Simulation summary

Q: What does PET-MAD-S 1.6 (machine-learned potential) give for a neutral phosphorus antisite on the indium site (P_In) (site 4 of 4) in In8P5As2Sb [Amm2, #38] (supercell size: 32 atoms, reference: pure elements)?
A: The formation energy is 2.71 eV.

Task: estimate the r2SCAN meta-GGA result for a (110) slab of manganese rhodium telluride MnRhTe (about 11 Å thick, orientation given in the ordered crystal's axes, with iron in place of the outermost manganese).
Answer: total magnetic moment per atom 1.46 Bohr magnetons per atom

Task: estimate the SevenNet-0 (machine-learned potential) result for the Ti-Ru-Fe compound Ti3Ru2Fe [P4/mmm, #123].
Answer: G_VRH 39.73 GPa, Hill-averaged Young's modulus 112.2 GPa, elastic stiffness constant C11 290.8 GPa, elastic stiffness constant C12 165.5 GPa, elastic stiffness constant C13 178.2 GPa and elastic stiffness constant C33 301.1 GPa

Q: What does PET-OMat-S (machine-learned potential) give for the Ba-Au compound Ba4Au3 [C2/m, #12]?
A: The bulk modulus is 19 GPa.